Calculated properties

Within PBE0-D3(BJ) on r2SCAN+rVV10 geometries, one H2 molecule in hydrogenated amorphous carbon (a-C:H) with 36% H (modelled as C96H54) (at one cell's lowest site, centred 2.58 Å from the nearest atom of the undisturbed glass, closest contact H to H 2.43 Å) (remark: not checked against measurements; the glass is a bond-switching model) is found to have an insertion energy (from the gas phase, negative when bound) of -0.16 eV. One Kr atom in amorphous SiO2 of ordinary density, built by bond switching (at one cell's lowest site, centred 3.6 Å from the nearest atom of the undisturbed glass, closest contact Kr to O 3.61 Å) was studied in r2SCAN+rVV10 (remark: not checked against measurements; the glass is a bond-switching model), where its insertion energy (from the gas phase, negative when bound) equals -0.30 eV and its ZPE correction to the solution energy equals 0.00 eV. A germanium substitutional on cobalt (GeCo) in cobalt disilicide (CoSi2) (Fm-3m) (rich limits set by the pure elements or spontaneous vacancies, ignoring other compounds) was studied in PBEsol on r2SCAN geometries (remark: not checked against measurements), where its defect formation energy of dissolved Ge, Co-rich chemical potentials, bulk Ge reference equals 2.39 eV and its defect formation energy of dissolved Ge, Si-rich chemical potentials, bulk Ge reference equals 0.66 eV. an extra In atom in amorphous Si4O5N2 (charge +2, Fermi level at mid-gap, mean over cells' lowest sites) was studied in DD-PBE0 on r2SCAN geometries (remark: not checked against measurements; a learned potential made the glass), where its solution energy relative to an isolated In atom equals 0.33 eV. Within r2SCAN+rVV10 on r2SCAN geometries, an extra Pb atom in amorphous InGaZnO4 (charge +3, Fermi level at mid-gap, mean over cells' lowest sites) (remark: not checked against measurements; a learned potential made the glass) is found to have a formation energy in the Pb-rich limit (bulk Pb reference) of -1.22 eV and a solution energy relative to an isolated Pb atom of -4.32 eV. Within r2SCAN+rVV10, one Cl2 molecule in amorphous sp²-bonded BN (at one cell's lowest site, centred 3.02 Å from the nearest atom of the undisturbed glass, closest contact Cl to N 2.34 Å) (remark: not checked against measurements; the glass is a bond-switching model; for the intact gas, which may also react with the glass) is found to have an insertion energy (from the gas phase, negative when bound) of -0.78 eV and a ZPE correction to the solution energy of 0.03 eV. One He atom in non-crystalline SiOCN with 11 atom % H (represented by Si40O40N18C10H14) (at one cell's lowest site, centred 2.91 Å from the nearest atom of the undisturbed glass, closest contact He to H 2.92 Å) was studied in r2SCAN on r2SCAN+rVV10 geometries (remark: not checked against measurements; the glass is a bond-switching model), where its insertion energy (from the gas phase, negative when bound) equals -0.01 eV. Within RPBE on r2SCAN geometries, interstitial copper (Cu(i)) in tantalum disilicide (TaSi2) (P6222) (remark: not checked against measurements) is found to have a Cu defect formation energy (reference: elemental bulk Cu) of 2.60 eV. Within r2SCAN+rVV10, one H2O molecule in SiOₓ (amorphous, x = 1.5, cell formula Si44O66) (at one cell's lowest site, centred 2.79 Å from the nearest atom of the undisturbed glass, closest contact H to O 2.07 Å) (remark: not checked against measurements; the glass is a bond-switching model) is found to have an insertion energy (from the gas phase, negative when bound) of -0.67 eV and a ZPE correction to the solution energy of 0.07 eV. Interstitial tantalum (Ta(i)) in titanium nitride (TiN) (Fm-3m) was studied in optB86b-vdW on r2SCAN geometries (remark: not checked against measurements; it pushes an atom of Ti off its site), where its Ta defect formation energy (reference: elemental bulk Ta) equals 9.92 eV. Interstitial aluminum (Al(i)) in titanium diboride (TiB2) (P6/mmm) was studied in PBEsol on r2SCAN geometries (remark: not checked against measurements; may not be converged with the cell's size; it pushes an atom of B off its site), where its Al defect formation energy (reference: elemental bulk Al) equals 9.44 eV. Within optB86b-vdW on r2SCAN geometries, a tantalum substitutional on silicon (TaSi) in tungsten disilicide (WSi2) (I4/mmm) (remark: not checked against measurements; may not be converged with the cell's size) is found to have a dissolution energy of Ta with elemental bulk Ta and Si as reference states of 2.47 eV. Within RPBE on r2SCAN geometries, Ag on Al's site in TiAl3 (I4/mmm) (the lowest of the inequivalent sites) (remark: not checked against measurements) is found to have a dissolution energy of Ag with elemental bulk Ag and Al as reference states of 1.00 eV. One Xe atom in Si40C44H60 model of a-SiC:H at 42 at% H (at one cell's lowest site, centred 2.22 Å from the nearest atom of the undisturbed glass, closest contact Xe to H 2.44 Å) was studied in PBE0-D3(BJ) on r2SCAN+rVV10 geometries (remark: not checked against measurements; the glass is a bond-switching model), where its insertion energy (from the gas phase, negative when bound) equals 0.38 eV. Interstitial copper (Cu(i)) in Ti2CN (I41/amd) (an ordered alloy) was studied in RPBE on r2SCAN geometries (remark: not checked against measurements), where its Cu defect formation energy (reference: elemental bulk Cu) equals 6.47 eV. One HF molecule in porous organosilicate glass (SiCOH) with a CH3:Si ratio of 2:3 (Si27C18O45H54 model) (at one cell's lowest site, centred 2.62 Å from the nearest atom of the undisturbed glass, closest contact H to O 1.66 Å) was studied in r2SCAN on r2SCAN+rVV10 geometries (remark: not checked against measurements; the glass is a bond-switching model), where its insertion energy (from the gas phase, negative when bound) equals -0.41 eV. H trapped at a vacancy of Mo in Mo2C (Pbcn) (H next to 3 Mo and 1 C, including the vacancy's formation, H taken from H2 gas, removed Mo referred to the pure element) was studied in PBEsol on rescaled r2SCAN geometries (remark: not checked against measurements), where its solution energy without ZPE correction equals 2.58 eV and its solution energy including r2SCAN zero-point energy equals 2.63 eV. Ni on Zr's site in ZrN (Fm-3m) was studied in optB86b-vdW on r2SCAN geometries (remark: not checked against measurements), where its dissolution energy of Ni with elemental bulk Ni and Zr as reference states equals 3.96 eV. Cl at a vacancy trap on the Ru sublattice of ruthenium aluminide (RuAl) (Pm-3m) (Cl next to 8 Al and 3 Ru, including the vacancy's formation, Cl taken from Cl2 gas, removed Ru referred to the pure element) was studied in r2SCAN+rVV10 on rescaled r2SCAN geometries (remark: not checked against measurements), where its solution energy without ZPE correction equals 2.75 eV and its solution energy including r2SCAN zero-point energy equals 2.76 eV. One NO molecule in glassy Si4O5N2 (at one cell's lowest site, centred 2.79 Å from the nearest atom of the undisturbed glass, closest contact N to O 2.72 Å) was studied in r2SCAN on r2SCAN+rVV10 geometries (remark: not checked against measurements; a learned potential made the glass; the search can miss sites where the gas takes an electron or reacts; a structure isn't fully relaxed), where its insertion energy (from the gas phase, negative when bound) equals 0.04 eV. A silicon substitutional on aluminum (SiAl) in titanium aluminum nitride TiAlN2 (I41/amd) (an ordered alloy) was studied in optB86b-vdW on r2SCAN geometries (remark: not checked against measurements), where its dissolution energy of Si with elemental bulk Si and Al as reference states equals 2.29 eV. Within RPBE on rescaled r2SCAN geometries, F at a vacancy trap on the Al sublattice of cobalt aluminide (CoAl) (Pm-3m) (F next to 4 Al and 1 Co, one Co atom moved from its own site to a site of Al, including the vacancy's formation, F taken from F2 gas, removed Al referred to the pure element) (remark: not checked against measurements; run without spin, though r2SCAN would give the crystal moments; run without spin, though it lies lower with spin) is found to have a solution energy without ZPE correction of 1.90 eV and a solution energy including r2SCAN zero-point energy of 1.91 eV. Within RPBE on rescaled r2SCAN geometries, N trapped at a vacancy in Pd (Fm-3m) (N next to 5 Pd, including the vacancy's formation, N taken from NH3 with release of H2) (remark: not checked against measurements; run without spin, though r2SCAN would give the crystal moments) is found to have a solution energy without ZPE correction of 3.17 eV and a solution energy including r2SCAN zero-point energy of 2.76 eV. Within r2SCAN on r2SCAN+rVV10 geometries, one He atom in hydrogenated amorphous silicon carbonitride (SiCN:H) with 39% H (modelled as Si36N22C28H54) (at one cell's lowest site, centred 2.45 Å from the nearest atom of the undisturbed glass, closest contact He to H 2.53 Å) (remark: not checked against measurements; the glass is a bond-switching model) is found to have an insertion energy (from the gas phase, negative when bound) of 0.02 eV.